Calculated properties

With PBEsol, we obtain for α-Zr (space group No. 194) (under uniaxial strain of +2.4% in the [11-20] direction, other dimensions fixed) (remark: doubtful: the k-mesh, or the interpolation on it, may be too coarse) a λep of 0.723. Experiment gives Zr (hcp, P63/mmc) an electron–phonon coupling constant of 0.41 (by McMillan's formula, Coulomb pseudopotential taken as 0.13).

Calculations on rock-salt ScAs with r²SCAN yield a λep of 0.100 and a mean free path of electrons at 300 K of 31.22 nm.

With r²SCAN, we obtain for B2 HfRu a λep of 0.104 and a mean free path of electrons at 300 K of 51.97 nm.

With r²SCAN, we obtain for NaCl-type ScSb a λep of 0.096 and a mean free path of electrons at 300 K of 30.87 nm.

Calculations on B2 LuAu (space group Pm-3m) with r²SCAN yield a λep of 0.484 and a mean free path of electrons at 300 K of 6.325 nm.

With PBEsol, we obtain for B2 MgAg (space group No. 221) (under an applied pressure of 10 GPa) a λep of 0.174 and a mean free path of electrons at 300 K of 33.10 nm.

Calculations on face-centered cubic Pd with PBEsol yield a λep of 0.343 and a mean free path of electrons at 300 K of 7.596 nm.

With PBEsol, we obtain for face-centered cubic Al (-0.5% isotropic strain within the (110) plane) (remark: doubtful: the k-mesh, or the interpolation on it, may be too coarse) a λep of 0.404 and a mean free path of electrons at 300 K of 23.26 nm. When unstrained Al (Fm-3m) is measured, the electron–phonon coupling constant is 0.4 (approximate).

With PBEsol, we obtain for NbMoN2 (space group No. 44) (in the unit cell of WMoN2) a λep of 0.457 and a mean free path of electrons at 300 K of 7.134 nm.

Calculations on D022 TiAl3 (space group No. 139) (+2% uniaxial strain parallel to [110]) with PBEsol yield a λep of 0.173 and a mean free path of electrons at 300 K of 13.79 nm.

Calculations on B2 MgAu (space group Pm-3m) with PBEsol yield a λep of 0.371 and a mean free path of electrons at 300 K of 16.44 nm.

With r²SCAN, we obtain for Pt (space group Fm-3m) (at 5 GPa) a λep of 0.645 and a mean free path of electrons at 300 K of 5.553 nm. When Pt (Fm-3m) at ambient pressure is measured, the electron–phonon coupling constant is 0.6 (empirical, from tunnelling, Tc and specific heat).

With r²SCAN, we obtain for B2 RuTi (space group No. 221) a λep of 0.129 and a mean free path of electrons at 300 K of 37.11 nm.

Calculations on Ta2Si (space group No. 140) ((110) biaxial strain, ε∥ = +3%, ε⊥ = 0) with PBEsol yield a λep of 0.437 and a mean free path of electrons at 300 K of 4.091 nm.

Calculations on L12 ScAl3 with r²SCAN yield a λep of 0.201 and a mean free path of electrons at 300 K of 22.67 nm.

Calculations on face-centered cubic Li (+1.2% isotropic strain within the (110) plane) with r²SCAN yield a λep of 0.361 and a mean free path of electrons at 300 K of 12.20 nm. Measurements on unstrained Li (phase not stated) find an electron–phonon coupling constant of 0.4 (recommended thermodynamic lambda).